DFT-HSE06 gives V_O with 2 Y on 2 neighbouring Hf sites near the m-HfO2(001)/a-SiO2 interface (at a depth of 0.2 Å in monoclinic HfO2 from interface 1) (remark: one site in one model; a metastable level; this method missed its lab check) an ε(-1/-2) − E_VBM (monoclinic HfO2) of 3.27 eV.
r²SCAN on HSE06 geometries gives Sc on Hf's site next to Y on Hf's site in monoclinic HfO2 (P21/c) (charge -1, spin 1/2, about C1 symmetry, nucleus: O with 2 Hf at 2.03 to 2.12 Å and 1 Sc at 2.06 Å, 2.8 Å from the atom with the most spin) (remark: this charge is never the stable one) a CQ(¹⁷O) of -1.20 MHz and an atomic spin population (Voronoi partitioning) of 0.068 electrons.
r²SCAN ΔSCF on r²SCAN+rVV10 geometries gives a surface Ti atom (bonded to 5 N, and to O of the adsorbate; 0.2 Å above the adsorbate-free surface's top heavy atom) beside the adsorbed product of the step MeOH → OMe* + H* (MeOH dissociates at a bond to H) on bare TiN (100) substrate (at a coverage of 0.86/nm²) (remark: its lab check passed, but had no case like this; the program warned about the relaxation's electronic state; the product may have lower forms) a binding energy offset of the titanium 2p3/2 photoemission peak from the substrate's own peak of 0.87 eV, a Ti 2p3/2 BE shift from the substrate line (initial-state part only) of 0.71 eV and a final-state contribution to the Ti 2p3/2 core-level shift relative to the substrate peak of 0.16 eV.
r²SCAN ΔSCF on r²SCAN+rVV10 geometries predicts that an N atom (in C6H14N; bonded to 2 C, and to Ge of the surface) of the adsorbed product of the step SiH3(NiPr2) → SiH3* + NiPr2* on pristine p(2×2)-reconstructed Ge(100) with buckled dimers (at a coverage of 0.78/nm²) (remark: its lab check passed, but had no case like this; the product may have lower forms) has a N 1s core-level binding energy (CLBE, from the surface's pre-adsorption vacuum level, aligned to one measured peak) of 402.32 eV.
HSE06 on r²SCAN geometries gives an O atom (bonded to 3 Ga; 2.95 Å from the defect) at an O vacancy holding one H (charge +1; as H on metal; the missing O was bonded to 3 Ga; nearest metals Ga at 1.7 Å, Ga at 1.8 Å, Ga at 2.6 Å, Ga at 3.3 Å and Ga at 3.4 Å) in amorphous GaZnO_x (Ga/Zn = 5/1) (remark: such values missed their lab check; a learned potential made the glass; includes a lasting rearrangement of the glass) a ¹⁷O quadrupole coupling C_Q (eQV_zz/h) of 6.21 MHz.
DFT-r2SCAN predicts that an O atom (neighbours Ga at 1.90 Å (which has 4 O), Zn at 2.10 Å (4 O), In at 2.22 Å (5 O), In at 2.26 Å (6 O); 2.76 Å from the defect) at an O vacancy (charge +2; the missing O was bonded to 2 In, 1 Ga and 1 Zn; nearest metals Zn at 2.2 Å, In at 2.3 Å, In at 2.3 Å, Ga at 2.9 Å and Ga at 3.2 Å) in a-InGaZnO (In:Ga:Zn = 1:3:2) (remark: such values missed their lab check; a learned potential made the glass) has a ¹⁷O quadrupole coupling C_Q (eQV_zz/h) of 3.73 MHz and an EFG asymmetry parameter η of 0.51.
a mean-field microkinetic model on rev-vdW-DF2 (worse than guessing on published processes) gives thermal Ni(CH2CHCH2)Cp/H2O ALD of Ni on Ni(111) (doses: 10 Pa for 2 s then 100 Pa for 10 s, with 5 s purges) (remark: this model missed its lab check; may miss an oxide, with no Hubbard U; the model has no sink for the precursor's carbon, so any that stays limits growth; self-limited growth) a net growth per cycle of nickel at a deposition temperature of 300 °C of 2.3 atoms/nm² and a net growth per cycle of nickel at a deposition temperature of 400 °C of 2.6 atoms/nm².
rev-vdW-DF2 gives the conversion of Rh(acac)(CO)2* to co-adsorbed Rh(acac)(CO)* and CO* on Rh(211) covered beforehand with 5.6 CH3 per nm² (1.78 nm² cell, acac: acetylacetonate) (remark: this method missed its lab check on clean surfaces' barriers) an Ea from the adsorbed reactant of 0.16 eV, a TS energy vs. gas-phase reactant of -2.19 eV and a transition-state energy relative to that on the clean surface, both referenced to the gas phase of 1.82 eV.